Within PBE0-D3(BJ)/SMD//B3LYP-D4, phosphorus–oxygen bond rupture in a cluster model of P2O5–SiO2 glass, PO(OH)2-OSi(OH)3, on reaction with HF in aqueous media (associative pathway, 3 additional explicit waters, etchant concentration 1 mol/L) (remark: this method missed its lab check) is found to have a Gibbs energy of the reactant complex relative to the separated reactants (25 °C) of -13.6 kJ/mol, a Gibbs energy of the first transition state relative to the separated reactants (P-F forms and H transfer, 25 °C) of 79.2 kJ/mol, a Gibbs energy of the intermediate relative to the separated reactants (adduct, 25 °C) of 58.1 kJ/mol, a Gibbs energy of the second transition state relative to the separated reactants (P-O breaks and 2 H transfers, 25 °C) of 99.4 kJ/mol and a Gibbs energy of the product complex relative to the separated reactants (25 °C) of -4.0 kJ/mol.
An In atom (bonded to 5 O at 2.05 to 2.30 Å) in low-density non-crystalline InGaZnO4 (mass density 5.53 g/cm³) (quenched sample no. 6, free of defects) was studied in r2SCAN meta-GGA (remark: such values missed their lab check, which had only other elements; a learned potential made the glass), where its quadrupole coupling C_Q of ¹¹⁵In equals 191 MHz and its field-gradient asymmetry η equals 0.57.
Within r2SCAN meta-GGA, substitutional N on the O site in amorphous In-Zn-O (In:Zn = 1:2) (site: O, original bond lengths: O–Zn 1.95 and 2.03 Å, O–In 2.12 and 2.51 Å) (remark: a learned potential made the glass; not checked against measurements, and a related check on crystals missed; one site in one model) is found to have a reaction energy of filling the O vacancy (negative if favourable) (from ½N2, charge 0 when empty and -1 when filled, Fermi level at the conduction band minimum) of 1.18 eV and a reaction energy of filling the O vacancy (negative if favourable) (from ½N2, charge +2 when empty and -1 when filled, Fermi level at the conduction band minimum) of 2.02 eV.
Within HSE06 on r2SCAN geometries, a Ga atom (neighbours O at 1.79, 1.81, 1.87 and 1.88 Å; nearest metal Ga at 2.94 Å; 2.78 Å from the defect) at interstitial H (charge +1; as a hydroxyl; nearest metals Zn at 2.5 Å, Zn at 2.5 Å, In at 2.5 Å, Ga at 2.8 Å and Ga at 2.8 Å) in amorphous InGaZnO_x (In/Ga/Zn molar ratio 4/2/3) (remark: such values missed their lab check; a learned potential made the glass) is found to have a quadrupole coupling C_Q of ⁷¹Ga of -22.5 MHz and a field-gradient asymmetry η of 0.83.
the gas-phase dissociative ionization e⁻ + RhCp(CO)(py) → RhCp(CO) + pyridine⁺ + 2 e⁻ (py: pyridine) was studied in r2SCAN-D4//ωB97X-D3(BJ) (remark: not checked against measurements; a ground state's spin is unsure), where its thermochemical threshold energy at 0 K equals 10.45 eV.
Within r2SCAN meta-GGA, a free-standing 2.34 nm thick (010) film of NiSi in Pnma (14 atomic layers, 300 K, current along [001]) (remark: not checked against measurements) is found to have a ballistic conductance per width of 12.5 G₀/nm, a ballistic conductance per cross-sectional area of 0.416 ×10¹⁵ S/m², a ratio to the bulk's ballistic conductance per area of 0.827 and a ratio to the bulk's conductivity (at the same constant relaxation time) of 0.587.
vacancy-compensated Y-doped ZrO2 (monoclinic, P21/c) with 12.5% Y on cation sites and 3.12% vacancies on O sites (epitaxially strained to the (111) plane of the polar phase at +2% biaxial strain, in its own lowest-energy orientation, single Zr28Y4O62 SQS) was studied in r2SCAN+rVV10, where its mean Born effective charge of Y equals 3.98 e, its mean Born effective charge of Zr equals 5.24 e and its mean Born effective charge of O equals -2.62 e.
Within r2SCAN ΔSCF on r2SCAN+rVV10 geometries, a C atom (bonded to 3 H and Si; one of 3 alike) of intact adsorbed SiMe3(OMe) on Ru(0001) (clean surface) (areal coverage of 0.99 per square nanometer) (remark: not checked against measurements) is found to have an initial-state part of the C 1s shift (relative to C bonded to 3 H and Si in gaseous SiMe3(OMe), after adding the adsorbate-free surface's work function) of 1.69 eV.
the gas-phase reaction HCl + SiH(OSiH3)3 → H2 + SiCl(OSiH3)3 (second reactant: a molecular model of a hydride; surface modeled: silica) was studied in PW6B95-D3(BJ)//ωB97X-D3(BJ) (remark: not checked against measurements), where its activation enthalpy at 298 K (from separated reactants, singlet path) equals 123.3 kJ/mol.
The etch step (*O)SiF3 + HF(g) → *OH + SiF4(g) (HF breaking the last Si-O back bond, with a neighbouring group of the surface as the proton's relay; once the site has reacted with 2 HF) on silanol-terminated alpha-cristobalite SiO2 (101) surface, 4.9 OH nm⁻², all single silanols (simulation cell with a 1.63 nm² cross-section parallel to the surface) was studied in rev-vdW-DF2//r2SCAN+rVV10 (remark: not checked against measurements), where its adsorption energy before reaction (negative if bound) equals -0.67 eV, its reaction energy (from the separated reactants to the separated products) equals -0.18 eV, its reaction energy (from the separated reactants to the separated products, at the best site found) equals -0.22 eV, its reaction energy (from the separated reactants to the adsorbed products, before desorption) equals -0.45 eV and its desorption energy of the gaseous product equals 0.26 eV.
rutile TiO2 with 1 Si for Ti in 8 formula units ((101) film clamped to the lattice of SnO2, space group P1) was studied in r2SCAN+rVV10 (remark: not checked against measurements), where its mean bond length of Ti equals 1.937 Å, its shortest bond of Ti equals 1.818 Å, its effective coordination number of Ti equals 5.1, its largest displacement of Ti from its ideal site equals 0.28 Å, its mean bond length of Si equals 1.746 Å and its shortest bond of Si equals 1.695 Å.
The reaction Si2H6(g) → SiH3* + SiH3* (dissociative adsorption) at neighbouring atoms of two dimers in one row (bare Ge and bare Ge) on H-terminated Si(001)-(2×1) except at the reaction site (cell cross-section 2.36 nm² parallel to the surface) was studied in r2SCAN+rVV10, where its zero-point correction to the activation barrier (from the adsorbed state) equals 0.00 eV, its zero-point correction to the transition-state energy (relative to the separated reactants) equals 0.03 eV, its zero-point correction to the adsorption energy before reaction equals 0.02 eV and its zero-point correction to the reaction energy (from the separated reactants to the product) equals 0.05 eV.
CH2C* dissociation to CHC* + H* at the (111) surface of molybdenum was studied in r2SCAN+rVV10//rev-vdW-DF2 (remark: the same calculation in rev-vdW-DF2 missed its lab check), where its activation barrier from the adsorbed reactant equals 0.23 eV.
a free-standing (110) film of 6 cation layers cut from tetragonal (P42/nmc) HfO2 (indexed on a 3.6 × 3.6 × 5.2 Å cell, 2×1 cell, bare, held to its symmetry) was studied in r2SCAN+rVV10 (remark: not checked against measurements; keeps its phase only while its symmetry is held), where its mean bond length of O bound to 2 cations (at the surface) equals 2.03 Å, its mean Bader charge of O bound to 2 cations (at the surface) equals -1.27 e, its mean bond length of O bound to 4 cations (at the surface) equals 2.24 Å and its mean Bader charge of O bound to 4 cations (at the surface) equals -1.33 e.
the gas-phase addition MoO2(acac)2 + H2O → MoO(acac)2(OH)2 (acac: acetylacetonate) was studied in ωB97X-D3(BJ), where its Hirshfeld charge on the Mo in the product equals 0.99 e.
Within HISS, F on O's site in amorphous In-Ga-Zn oxide (In:Ga:Zn = 1:4:1) (at an O site originally bonded to Ga at 1.91 Å, Zn at 1.92 Å, In at 2.44 Å) (remark: a learned potential made the glass; not checked against measurements; one site in one model) is found to have a reaction energy of filling the O vacancy (negative if favourable) (from ½F2, charge 0 when empty and +1 when filled, Fermi level at the conduction band minimum) of -4.87 eV and a reaction energy of filling the O vacancy (negative if favourable) (from ½F2, charge +2 when empty and +1 when filled, Fermi level at the conduction band minimum) of -5.12 eV.